| compound | space group | theory | largest Pockels coefficient [pm/V] | largest n3r [pm/V] | largest n3r over the permittivity along the field [pm/V] |
|---|---|---|---|---|---|
| Zn2OSe | I-42d, #122 | DFT-r2SCAN | 1.36 | 20.3 | 1.81 |